DFT results

[r²SCAN+rVV10] adsorbate-free Si(001)-(2×1), reaction Bi (adatom) + Si (top layer) → Bi (top layer) + Si (adatom) (incorporation of an adatom), surface supercell of 2.36 nm²: mean length of the Bi atom's bonds to the host (as an adatom) = 2.67 Å, mean length of the Bi atom's bonds to the host (in the top layer) = 2.70 Å